Calculated properties

According to LDA, ordered TiTaSe0.5S0.5 (Imma, orthorhombic) (remark: doubtful: it includes the strain energy of another functional's geometry) has an energy of mixing from TiTaSe and TiTaS in the P4/nmm structure of 5.898 meV/atom.